DFT results

DFT-HSE06 gives CsKHgBr4 (#11) a theoretical Eg (direct) of 3.47 eV, a theoretical electronic band gap Eg with SOC included of 3.39 eV and a theoretical lowest direct energy gap with spin–orbit effects of 3.39 eV.

r2SCAN+U predicts that RbIn2UBr6 (#146) has a shortest U–Br bond length of 2.92 angstrom, a shortest In–Br bond length of 3.23 angstrom and a shortest Rb–Br bond length of 3.37 angstrom.

DFT-r2SCAN predicts that La4RuPd2 (#12) has a single-crystal elastic constant C46 of -0.9 GPa.

DFT-r2SCAN gives GeTe2O6 (#15) an average atomic basin volume of germanium from Bader analysis of 8.2 Å3, an average atomic basin volume of tellurium from Bader analysis of 20.3 Å3 and an average atomic basin volume of oxygen from Bader analysis of 16.9 Å3.